Calculations on a Σ5(310) grain boundary in Mo with O in hole 1, in a 2-fold cell with r2SCAN (VASP, on a learned potential's structure, cutoff ev: 450, mesh ang: 32, semicore: True) yield an energy of segregation per defect of -2.12 eV and a GB energy of 0.78 J/m^2.
Calculations on a Σ = 13 (134) rhodium grain boundary with S inserted into interstice 3 with r2SCAN (VASP, on a learned potential's structure, cutoff ev: 450, mesh ang: 32, semicore: True) yield an energy of segregation per defect of -2.62 eV.
Calculations on a Σ17(410) grain boundary in Cu with C at both interstitial site 2 and the loose substitutional site, and S at the tight substitutional site with DFT (r2SCAN) yield an energy of segregation per defect of -1.33 eV, a GB energy of -1.45 J/m^2, an excess volume of 1.46 angstrom and a specific resistance of 1.237 fΩ m².
Calculations on Cu Σ3(110) twist GB with O_i at site 1 with DFT (r2SCAN) yield an energy of segregation per defect of -0.77 eV, a GB energy of 0.37 J/m^2, an excess volume of 0.474 angstrom and a specific resistance of 0.616 fΩ m².
With r2SCAN (VASP, on a learned potential's structure, coarse mesh), we obtain for a Σ3(111) grain boundary in Mo with its roomy atom taken out an energy of segregation per defect of -3.07 eV.
Calculations on a (10-11) grain boundary in ruthenium with interstitial carbon at both site 1 and site 3 with DFT (r2SCAN) yield an energy of segregation per defect of -0.45 eV, a GB energy of -0.53 J/m^2, an excess volume of 1.04 angstrom and a specific resistance of 0.979 fΩ m².
With PET-MAD (a learned potential, grain ang: 20, relaxed ang: 14), we obtain for the Cu Σ17(530) GB with S substituting for Cu at the small-volume site an energy of segregation per defect of -0.95 eV, a GB energy of 0.5 J/m^2 and an excess volume of 0.591 angstrom.
Calculations on a (11-21) grain boundary in ruthenium with sulfur atoms filling interstices 1 and 2 and replacing the host atoms at the open and crowded sites with PET-MAD (a learned potential, grain ang: 16, relaxed ang: 11) yield an energy of segregation per defect of -0.88 eV and an excess volume of 2.89 angstrom.
With PET-MAD (a learned potential), we obtain for a Σ5(310) Mo grain boundary with S at interstitial sites 1 and 3 an energy of segregation per defect of -2.13 eV and an excess volume of 1.78 angstrom.
With r2SCAN (our DFT code, on a learned potential's structure, mesh ang: 45), we obtain for a (11-23) GB in Ru (configuration 2) with the two Ru atoms at the expanded and compressed sites removed an energy of segregation per defect of -1.62 eV and a GB energy of 3.564 J/m^2.
Calculations on a (11-24) grain boundary in ruthenium doped interstitially with oxygen at position 2 with r2SCAN (VASP, on a learned potential's structure, cutoff ev: 450, mesh ang: 32, semicore: True) yield an energy of segregation per defect of -1.36 eV.
Calculations on a Σ17(223) boundary in iridium decorated with H in interstitial void 2, C in interstitial void 3, N in place of the loosely packed atom and P in place of the tightly packed atom with LDA (VASP, on a learned potential's structure, mesh ang: 42) yield an energy of segregation per defect of -1.02 eV.